DFT results

gaseous SnCl3(dmae), name: trichloro(2-dimethylaminoethoxo)tin
functional: B2GP-PLYP-D3(BJ)//ωB97X-D3(BJ)
remark: not checked against measurements
VIE: 10.32 eV
first adiabatic ionization energy (cation relaxes to a rearranged structure): 8.30 eV
vertical electron affinity: 0.44 eV
electron affinity E(optimized neutral) − E(optimized anion): 1.75 eV
anion VDE: 3.00 eV

gaseous TiCp2Cl, name: chlorobis(cyclopentadienyl)titanium
functional: PBE0-D3(BJ)//ωB97X-D3(BJ)
remark: not checked against measurements
VIE: 6.79 eV
adiabatic IE: 6.76 eV
vertical electron affinity: 0.49 eV
electron affinity E(optimized neutral) − E(optimized anion): 0.77 eV
anion VDE: 0.94 eV